* LiCoAs (space group F-43m): r2SCAN ΔH_f -0.30 eV atom⁻¹
* B1 F4 Li1 (space group Cmcm): HSE06 computed direct gap E_g^dir 11.40 eV
* Ga1 Ni1 (space group P6/mmm): r2SCAN smallest principal value of the phonon-limited resistivity tensor at room temperature 2.87 μΩ·cm, resistivity anisotropy ρ_max/ρ_min 8.86, ρ_ph(77 K) from Ziman's formula with r2SCAN 0.99 μΩ·cm, temperature coefficient of the phonon-limited resistivity at room temperature in r2SCAN 0.37 % per K, τ_Drude (300 K, r2SCAN) 22.1 fs, Drude plasma frequency calculated with r2SCAN 5.61 eV
* Ba1 Ge1 Mg2 Si1 (space group I4mm): r2SCAN ρ(300 K) 66.5 μΩ·cm
* NaIBr2 (space group R-3m): r²SCANh computed direct gap E_g^dir 2.21 eV, crystal density 3.47 g/cc
* H4 Mo1 Nb1 (space group P4/mmm): r2SCAN ΔH_f -0.11 eV atom⁻¹
* Cd1 Fe8 Zr3 (space group R3m): r2SCAN crystal density 7.83 g/cc, formation energy ΔE_cp relative to the most competing phases 39 meV/atom, cohesion energy 4.74 eV atom⁻¹, total density of states (TDOS) at E_F 0.77 per eV per atom
* Br6 Cs2 Hg1 Mg1 (space group Fm-3m): r2SCAN computed electronic band gap 1.12 eV